Calculations on a Rb$_{2}$AgRhCl$_{6}$(110) slab [Fm$\bar{3}$m, cubic] (7.0-Å-thick slab) with MS-B86bl yield an electron affinity of 4.9 eV.
With rev-vdW-DF2, we obtain for a SnHg$_{3}$Se$_{4}$(110) slab [Pmn2$_{1}$, orthorhombic] (11.4-Å-thick slab) an electron affinity of 3.7 eV.
Calculations on an In$_{3}$GaPSb$_{3}$(11$\bar{2}$0) slab [R3m, rhombohedral] (11.1-Å-thick slab) with DFT-r2SCAN yield an electron affinity of 4.0 eV.
Calculations on a LiTaO$_{2}$(11$\bar{2}$0) slab [P6$_{3}$/mmc, hexagonal] (7.2-Å-thick slab) with TASK yield an electron affinity of 2.0 eV.
Calculations on a 2D form of Hf$_{3}$TiS$_{5}$Se$_{3}$ [Cm, monoclinic] (1L) with r2SCAN+D3(BJ) yield an electron affinity of 5.4 eV.
With DFT (LDA), we obtain for a 2D form of CdAt$_{2}$ [R$\bar{3}$m, rhombohedral] (4-layer slab) an electron affinity of 4.4 eV.
With DFT-r2SCAN, we obtain for substitutional As on the S site (site 1 of 3) in a sheet of Hf$_{2}$Pt$_{2}$S$_{3}$Se$_{5}$ (1 out of 9) an electron affinity of 5.2 eV.
With DFT-PBEsol, we obtain for a SrZnCl$_{4}$(001) slab [I4$_{1}$/a, tetragonal] (3.6-Å-thick slab) an electron affinity of 2.8 eV.
With DFT-r2SCAN, we obtain for a K$_{2}$PdF$_{3}$Br(010) slab [Amm2, orthorhombic] (14.8-Å-thick slab) an electron affinity of 3.8 eV.
Calculations on an AgGaOS(001) slab [P2$_{1}$/c, monoclinic] (14.6-Å-thick slab) with DFT-HSE06 yield an electron affinity of 4.3 eV.
With rev-vdW-DF2, we obtain for a Ba$_{2}$MgH$_{6}$(111) slab [Fm$\bar{3}$m, cubic] (4.6-Å-thick slab) an electron affinity of 1.5 eV.
Calculations on an ordered Mg$_{0.25}$Zn$_{0.75}$O(100) slab [C2/m, monoclinic] (11.0-Å-thick slab) with DFT-r2SCAN yield an electron affinity of 4.0 eV.